Computed values

When the (11-20) surface of Ga3AlAs3Sb (space group R3m) (4.1 Å film) is calculated with PBEsol, the ionization potential is 5.22 eV.
When the (10-10) face of TiNb$_{2}$Zn$_{6}$ (space group No. 191) (6.3 Å film) is calculated with PET-OMat-S (machine-learned potential), the surface formation energy is 1.46 J m-2.